Compound	Space group	Theory	Result
chalcopyrite-type zinc silicon phosphide	-	hybrid DFT (HSE06)	valence-band Nv*K* at the HSE06 level 1.1; HSE06 hole effective mass along the lightest direction 0.43 m_0; HSE06-calculated hole mass mh along the highest-mass direction 0.51 m_0; minimum same-k energy spacing between the topmost valence band and the next near the valence band maximum in HSE06 0.07 eV; assured hole Fermi surface complexity factor (HSE06) 1.1; assured hole DOS mass mdh calculated with the HSE06 hybrid functional 0.51 m_0
rhombohedral FMgSbSr	R3̄m	hybrid DFT (HSE06)	valence-band Nv*K* at the HSE06 level 2.5; HSE06 hole effective mass along the lightest direction 0.31 m_0; HSE06-calculated hole mass mh along the highest-mass direction 36.56 m_0; minimum same-k energy spacing between the topmost valence band and the next near the valence band maximum in HSE06 0.35 eV; assured hole Fermi surface complexity factor (HSE06) 2.5; assured hole DOS mass mdh calculated with the HSE06 hybrid functional 0.87 m_0
AgMgInSe3	Cm	hybrid DFT (HSE06)	valence-band Nv*K* at the HSE06 level 5.4; HSE06 hole effective mass along the lightest direction 0.28 m_0; HSE06-calculated hole mass mh along the highest-mass direction 26.67 m_0; minimum same-k energy spacing between the topmost valence band and the next near the valence band maximum in HSE06 0.40 eV; assured hole Fermi surface complexity factor (HSE06) 4.1; assured hole DOS mass mdh calculated with the HSE06 hybrid functional 1.87 m_0
rhombohedral AgBr₃Sn	R3c	hybrid DFT (HSE06)	valence-band Nv*K* at the HSE06 level 1.1; HSE06 hole effective mass along the lightest direction 1.09 m_0; HSE06-calculated hole mass mh along the highest-mass direction 1.22 m_0; minimum same-k energy spacing between the topmost valence band and the next near the valence band maximum in HSE06 0.27 eV; assured hole Fermi surface complexity factor (HSE06) 1.1; assured hole DOS mass mdh calculated with the HSE06 hybrid functional 1.24 m_0
orthorhombic Be₂Se₃Zn	Imm2	hybrid DFT (HSE06)	valence-band Nv*K* at the HSE06 level 1.2; HSE06 hole effective mass along the lightest direction 0.27 m_0; HSE06-calculated hole mass mh along the highest-mass direction 1.57 m_0; minimum same-k energy spacing between the topmost valence band and the next near the valence band maximum in HSE06 0.07 eV; assured hole Fermi surface complexity factor (HSE06) 1.2; assured hole DOS mass mdh calculated with the HSE06 hybrid functional 0.58 m_0
rock-salt lead(II) sulfide	-	hybrid DFT (HSE06)	valence-band Nv*K* at the HSE06 level 3.6; HSE06 hole effective mass along the lightest direction 0.10 m_0; HSE06-calculated hole mass mh along the highest-mass direction 0.10 m_0; minimum same-k energy spacing between the topmost valence band and the next near the valence band maximum in HSE06 2.05 eV; assured hole Fermi surface complexity factor (HSE06) 3.6; assured hole DOS mass mdh calculated with the HSE06 hybrid functional 0.24 m_0
Mg6SbPN2	Fm-3m	hybrid DFT (HSE06)	valence-band Nv*K* at the HSE06 level 1.8; HSE06 hole effective mass along the lightest direction 0.49 m_0; HSE06-calculated hole mass mh along the highest-mass direction 0.49 m_0; minimum same-k energy spacing between the topmost valence band and the next near the valence band maximum in HSE06 0.00 eV; assured hole Fermi surface complexity factor (HSE06) 1.8; assured hole DOS mass mdh calculated with the HSE06 hybrid functional 0.72 m_0
lonsdaleite silicon	-	hybrid DFT (HSE06)	valence-band Nv*K* at the HSE06 level 1.1; HSE06 hole effective mass along the lightest direction 0.38 m_0; HSE06-calculated hole mass mh along the highest-mass direction 0.57 m_0; minimum same-k energy spacing between the topmost valence band and the next near the valence band maximum in HSE06 0.03 eV; assured hole Fermi surface complexity factor (HSE06) 1.1; assured hole DOS mass mdh calculated with the HSE06 hybrid functional 0.45 m_0
orthorhombic Al₂GeMgTe₃Zn	Pmm2	hybrid DFT (HSE06)	valence-band Nv*K* at the HSE06 level 1.0; HSE06 hole effective mass along the lightest direction 0.63 m_0; HSE06-calculated hole mass mh along the highest-mass direction 1.41 m_0; minimum same-k energy spacing between the topmost valence band and the next near the valence band maximum in HSE06 0.06 eV; assured hole Fermi surface complexity factor (HSE06) 1.0; assured hole DOS mass mdh calculated with the HSE06 hybrid functional 0.75 m_0
tetragonal Mg₂SeTe	P4̄m2	hybrid DFT (HSE06)	valence-band Nv*K* at the HSE06 level 0.9; HSE06 hole effective mass along the lightest direction 0.58 m_0; HSE06-calculated hole mass mh along the highest-mass direction 1.59 m_0; minimum same-k energy spacing between the topmost valence band and the next near the valence band maximum in HSE06 0.17 eV; assured hole Fermi surface complexity factor (HSE06) 0.9; assured hole DOS mass mdh calculated with the HSE06 hybrid functional 0.68 m_0
monoclinic GaH₄InP₄Zn	Pc	hybrid DFT (HSE06)	valence-band Nv*K* at the HSE06 level 1.2; HSE06 hole effective mass along the lightest direction 0.39 m_0; HSE06-calculated hole mass mh along the highest-mass direction 1.66 m_0; minimum same-k energy spacing between the topmost valence band and the next near the valence band maximum in HSE06 0.06 eV; assured hole Fermi surface complexity factor (HSE06) 1.2; assured hole DOS mass mdh calculated with the HSE06 hybrid functional 0.84 m_0
monoclinic AgCl₃GaH₂Si₃	C2/m	hybrid DFT (HSE06)	valence-band Nv*K* at the HSE06 level 3.4; HSE06 hole effective mass along the lightest direction 0.34 m_0; minimum same-k energy spacing between the topmost valence band and the next near the valence band maximum in HSE06 0.04 eV; assured hole Fermi surface complexity factor (HSE06) 3.4; assured hole DOS mass mdh calculated with the HSE06 hybrid functional 1.24 m_0
rhombohedral AsO₃Tl₃	R3m	hybrid DFT (HSE06)	valence-band Nv*K* at the HSE06 level 12.4; HSE06 hole effective mass along the lightest direction 0.33 m_0; HSE06-calculated hole mass mh along the highest-mass direction 5.21 m_0; minimum same-k energy spacing between the topmost valence band and the next near the valence band maximum in HSE06 0.98 eV; assured hole Fermi surface complexity factor (HSE06) 10.9; assured hole DOS mass mdh calculated with the HSE06 hybrid functional 4.10 m_0
orthorhombic CdMgS₄Zn₂	Pmm2	hybrid DFT (HSE06)	valence-band Nv*K* at the HSE06 level 4.0; HSE06 hole effective mass along the lightest direction 0.33 m_0; HSE06-calculated hole mass mh along the highest-mass direction 19.55 m_0; minimum same-k energy spacing between the topmost valence band and the next near the valence band maximum in HSE06 0.05 eV; assured hole Fermi surface complexity factor (HSE06) 3.1; assured hole DOS mass mdh calculated with the HSE06 hybrid functional 1.59 m_0
tetragonal CdGa₂H₄P₄	I4̄	hybrid DFT (HSE06)	valence-band Nv*K* at the HSE06 level 1.1; HSE06 hole effective mass along the lightest direction 0.78 m_0; HSE06-calculated hole mass mh along the highest-mass direction 0.86 m_0; minimum same-k energy spacing between the topmost valence band and the next near the valence band maximum in HSE06 0.05 eV; assured hole Fermi surface complexity factor (HSE06) 1.1; assured hole DOS mass mdh calculated with the HSE06 hybrid functional 0.88 m_0
tetragonal AlCuP₄Si₂	I4̄	hybrid DFT (HSE06)	valence-band Nv*K* at the HSE06 level 2.3; HSE06 hole effective mass along the lightest direction 0.49 m_0; HSE06-calculated hole mass mh along the highest-mass direction 0.55 m_0; minimum same-k energy spacing between the topmost valence band and the next near the valence band maximum in HSE06 0.03 eV; assured hole Fermi surface complexity factor (HSE06) 2.3; assured hole DOS mass mdh calculated with the HSE06 hybrid functional 0.91 m_0